First-principles data

In4GeSb2S (space group Fmm2)
functional: PBEsol
mean atomic volume: 31 Å³/atom

Zn2Cd3MgTe5Se (space group Cm, monoclinic)
functional: PBEsol
mean atomic volume: 31 Å³/atom